DFT results

* AuAsTe4 in C2/m, monoclinic, (010) facet, 8.4 Å film: r2SCAN meta-GGA average nearest-neighbor distance 2.690 Å, slab thickness d between the centres of the outermost atoms 6.587 Å, minimum interatomic distance 2.628 Å
* BaH2Cu3V2O10 in C2/m, monoclinic, neutral vanadium-on-Cu antisite defect (2-fold site), 36-atom cell: HSE06 hybrid DFT (remark: not the ground state; doubtful) calculated largest energy gap near the Fermi level 1.919 eV
* La3YBi3Sb in Amm2, orthorhombic: HSE06 hybrid DFT density of states within about 0.4 eV of the Fermi energy 0.096 states/eV per atom
* BaMgBiH in P4/nmm, (100) surface, 9.4 Å film: HSE06 hybrid DFT E_vac − E_CBM 2.01 eV
* CdI2-type silicon(IV) sulfide, two-dimensional (2D) nanosheet, 1 layer: rVV10 cleavage energy 0.36 J/m2
* nickel diantimonide (NiSb2) in Pa-3, cubic, (001) facet, 6.2 Å film: r2SCAN+rVV10 surface energy per unit area 0.82 J/m2
* In4SiGeO2 in C2: DFT (PBEsol) E_mix (ref. In2GeO and In2SiO, both I-42d) 0.790 meV per atom
* Rb2SbSnH in P21/m: HSE06 hybrid DFT formation enthalpy -0.35 eV/atom